When a Ga atom (neighbours O at 1.90, 1.91 and 2.01 Å; nearest metal Ga at 2.71 Å; 3.34 Å from the defect) with the most spin in its sphere at an O vacancy (charge +1; the missing O was bonded to 2 Ga and 1 Zn; nearest metals Ga at 1.1 Å, Zn at 2.1 Å, Ga at 2.8 Å, Ga at 3.0 Å and Ga at 3.2 Å) in amorphous form of InGaZnO4 is calculated with HSE06 on r2SCAN geometries (remark: not checked against measurements; a learned potential made the glass; this method's Ga and In couplings were 30 to 70% too small in two measured radicals; the isotropic part lacks core polarization; this form is never the stable one in HSE06), the isotropic ⁶⁹Ga hyperfine coupling is 4657 MHz, the principal ⁶⁹Ga hyperfine value (smallest in size) is 4577 MHz, the principal ⁶⁹Ga hyperfine value (middle in size) is 4580 MHz and the principal ⁶⁹Ga hyperfine value (largest in size) is 4814 MHz.